According to r2SCAN, ZnCd5Se3Te2S (Pm) (remark: doubtful: it includes the strain energy of another functional's geometry) has an energy of mixing from ZnCd5Se3Te3 and ZnCd5Se3S3 in the Pm structure of 4.072 meV/atom.